## melt-quenched amorphous InGaZnO4 (quench rate 270 K/ps), In atom (bonded to 6 O; 3.19 Å from the defect) at interstitial H (charge +1; as a hydroxyl; nearest metals In at 2.6 Å, In at 2.7 Å, In at 2.8 Å, Ga at 2.8 Å and Zn at 2.9 Å)
HSE06 on r²SCAN geometries results
remark: such values missed their lab check, which had only other elements; a learned potential made the glass; includes a lasting rearrangement of the glass
¹¹⁵In NMR quadrupolar coupling parameter C_Q: 178 MHz